1. Hf3Ti5C2N4 (space group P1, triclinic): r²SCAN (remark: doubtful) Hf4CN2–Ti4CN2 mixing energy (P1 endmembers as reference) 24.08 meV atom⁻¹